Task: estimate the DFT-PBE result for YScAl₃N₅ [Imm2].
Answer: hole mass (harmonic mean over directions) 0.404 m_e

Q: What does DFT-PBEsol give for Hf₄SiGe₃O₁₆ [P4̄3m] (remark: doubtful)?
A: The hole mass (harmonic mean over directions) is 2.598 m_e.

Task: estimate the DFT-PBE result for ScAlO3 [R3c].
Answer: hole mass (harmonic mean over directions) 1.108 m_e

Task: estimate the DFT (LDA) result for a sheet of SnGe3Se4 [P21/m] (1 layer).
Answer: hole mass (harmonic mean over directions) 0.206 m_e

Task: estimate the DFT-PBEsol result for YInAl₂O₆ [R3] (remark: doubtful).
Answer: hole mass (harmonic mean over directions) 1.557 m_e

Q: What does DFT-r2SCAN give for Mg₂Zn₂Si₄P₅N₃ [P1]?
A: The hole mass (harmonic mean over directions) is 0.784 m_e.

Q: What does DFT (LDA) give for InGaSSe [P6₃mc]?
A: The hole mass (harmonic mean over directions) is 0.224 m_e, the shear modulus (Hill average) is 18.66 GPa, the Young's modulus (Hill average) is 47.22 GPa, the elastic constant C11 is 92.21 GPa and the elastic constant C12 is 27.56 GPa.

Q: What does optB88-vdW give for LaIn₂ScO₆ [R3] (remark: doubtful)?
A: The hole mass (harmonic mean over directions) is 2.381 m_e.

Task: estimate the DFT (LDA) result for InSiGeNbO₈ [I4̄m2] (remark: doubtful).
Answer: hole mass (harmonic mean over directions) 1.603 m_e

Q: What does optB88-vdW give for Na5LiC6 [Imm2] (remark: doubtful)?
A: The hole mass (harmonic mean over directions) is 2.354 m_e.

Q: What does LAK give for In₃Al₃P₃SbAs₂ [P31m]?
A: The hole mass (harmonic mean over directions) is 0.243 m_e.

Task: estimate the rev-vdW-DF2 result for an atomically thin sheet of Hf₂TiS₆ [C2/m] (1 layer).
Answer: hole mass (harmonic mean over directions) 0.224 m_e

Q: What does DFT-PBEsol give for Cu₂InGaW₄O₁₆ [C2]?
A: The hole mass (harmonic mean over directions) is 1.722 m_e and the energy of mixing from CuInW2O8 and CuGaW2O8 in the C2/c structure is 6.965 meV/atom.

Q: What does DFT-PBE give for GaAl₄AsP₄ [I4̄]?
A: The hole mass (harmonic mean over directions) is 0.305 m_e.

Q: What does optB88-vdW give for HfZrTi₂O₈ [Pm]?
A: The hole mass (harmonic mean over directions) is 2.029 m_e.

Q: What does r2SCAN+D3(BJ) give for MoTeSe [C2/m]?
A: The hole mass (harmonic mean over directions) is 1.175 m_e.

Task: estimate the DFT-PBE result for TaNb₃O₁₀ [Pm] (remark: doubtful).
Answer: hole mass (harmonic mean over directions) 5.130 m_e

Q: What does WC give for ScAlZnO₄ [R3m] (remark: doubtful)?
A: The hole mass (harmonic mean over directions) is 1.775 m_e.

Task: estimate the rev-vdW-DF2 result for Sn₃PtSe₈ [C2/m].
Answer: hole mass (harmonic mean over directions) 0.300 m_e

Task: estimate the DFT-r2SCAN result for Mg5CdSe4S2 [Cm].
Answer: hole mass (harmonic mean over directions) 0.634 m_e and energy of mixing from Cd3Se2S and Mg3Se2S in the Cmc21 structure 3.985 meV/atom

Q: What does PBE+D3 give for Al₄P₃As [Amm2]?
A: The hole mass (harmonic mean over directions) is 0.311 m_e.

Q: What does DFT-PBEsol give for Sc3In4GaBAl3N12 [P3]?
A: The hole mass (harmonic mean over directions) is 0.735 m_e, the shear modulus (Hill average) is 67.90 GPa, the Young's modulus (Hill average) is 179.1 GPa, the highest zone-centre vibration of the computed cell is 767.8 cm⁻¹, the energy of mixing from Sc3Ga5BAl3N12 and Sc3In5BAl3N12 in the P31m structure is -6.497 meV/atom and the Poisson's ratio (Hill average) is 0.319.

Task: estimate the PW91 result for KAgIn₂Se₄ [I4̄] (remark: doubtful).
Answer: hole mass (harmonic mean over directions) 2.814 m_e

Q: What does DFT (LDA) give for K2Mg2SbAs [Imma] (remark: doubtful)?
A: The hole mass (harmonic mean over directions) is 0.558 m_e.